Formula; Case; Theory; M_tot per cell [Bohr magnetons]; Maximum local spin moment [Bohr magnetons]
alpha-Li2O; Sn on the Li site, 3.12% Sn; PBEsol; 0.906; 0.097